Computed values

Q: What does r2SCAN+rVV10 give for the reaction O-GaEt2* + N2H4 → O-GaEt(NHNH2)* + C2H6 (co-reactant's ligand exchange; following O-H* + GaEt3 → O-GaEt2* + C2H6; the grafted Ga is bonded to one O and one OH of the surface) on (101)-oriented alpha-cristobalite SiO2 with a silanol number of 4.9 OH/nm2 (all single silanols) (1.63 nm² cell)?
A: The final length of the Ga-N bond formed in the reaction is 1.92 angstrom and the final length of the H-O bond formed in the reaction is 1.07 angstrom.

Task: estimate the r2SCAN+rVV10 result for the reaction N-Ga(NMe2)2* + NH3 → N-Ga(NH2)(NMe2)* + HNMe2 (co-reactant's ligand exchange; following N-H* + Ga(NMe2)3 → N-Ga(NMe2)2* + HNMe2; the grafted Ga is bonded to one NH and one NH2 of the surface) on GaN(10-10) surface with one NH2 bonded to each topmost Ga atom and one H to each topmost N atom (0.99 nm² cell).
Answer: final length of the Ga-N bond formed in the reaction 1.86 angstrom and final length of the H-N bond formed in the reaction 1.02 angstrom

Q: What does r2SCAN+rVV10 give for the reaction Ga(C2H5)3(g) → Ga(C2H5)2* + C2H5* (dissociative adsorption; Ga(C2H5)2 goes to the N atom and C2H5 to the In atom) at two top atoms that face each other across a trough (bare In and bare N) on clean InN(10-10) (1.61 nm² cell)?
A: The Ga–N distance for the bond formed in the reaction, in the product is 1.94 angstrom and the C–In distance for the bond formed in the reaction, in the product is 2.20 angstrom.